First-principles data

Compound  System  Method  Remark  Surface reaction energy ΔE, each adsorbate in its own cell [eV]
reaction Ir(hfac)(CO)2* → Ir(CF3C(O)CC(CF3)O)(CO)2* + H* on Ir(211)  hfac: hexafluoroacetylacetonate  RPBE//rev-vdW-DF2  this method puts whole depositions too far uphill  -0.15